First-principles data

| Crystal | Space group | Theory | Result |
|---|---|---|---|
| La4Mg3In intermetallic | R-3m, #166 | r2SCAN | cell volume per atom 31.2 Å³/atom |
| Ba2CaB2S6 | C2/m, #12 | HSE06 | calculated smallest valence-to-conduction band separation at the same k-point 3.17 eV; calculated band gap including spin-orbit coupling 3.15 eV |